Formula  Symmetry  Case  Theory  Remark  Result
CsCu₂P  I4₁/amd, no. 141  at 0.5 gigapascals  B3PW91  -  theoretical direct band gap 2.449 eV
SrZnF₄  Cmcm, no. 63  -  r2SCAN  -  average electron effective mass 0.53 m_0
Bi₂SbGaS₆  R3m, no. 160  at 3 gigapascals  rVV10  doubtful: the gap is so narrow that the bands may be inverted  average electron effective mass 0.22 m_0
La5As4Bi  I4/mmm  -  PBEsol  -  mean atomic volume 29.9 A^3/atom